First-principles data

Ti2Sn2Te3SSe4 (P1), +2.4% shear strain between [010] and [001] by r2SCAN (remark: without LO-TO splitting) => highest phonon wavenumber at q = 0 (without LO–TO splitting) 404 cm^-1
BaCu3In (I4mm) by PBEsol => atomic volume 20.6 Å3/atom